{"formula": "MgVF6", "sg": "P-1, no. 2", "xc": "HSE06", "calculated band gap [eV]": 3.31}
{"formula": "Cu2NiSn3S8", "sg": "R-3m, no. 166", "xc": "r²SCAN", "calculated band gap [eV]": 0.64}
{"formula": "K2ZrGe2O6", "sg": "C2/m, no. 12", "xc": "HSE06", "calculated band gap [eV]": 4.81}
{"formula": "Li2Pd(SO4)2", "sg": "P-1, no. 2", "xc": "HSE06", "calculated band gap [eV]": 3.67}
{"formula": "Hf2TiNi4Sb4", "sg": "I-42m, no. 121", "xc": "HSE06", "calculated band gap [eV]": 0.72}
{"formula": "Ba2ZnSnSe5", "sg": "Cmc2_1, no. 36", "xc": "HSE06", "calculated band gap [eV]": 0.70}
{"formula": "TlPdF3", "sg": "Pm-3m, no. 221", "xc": "r²SCAN", "calculated band gap [eV]": 1.75}
{"formula": "Na2CeBr6", "sg": "R-3, no. 148", "xc": "HSE06", "calculated band gap [eV]": 2.67}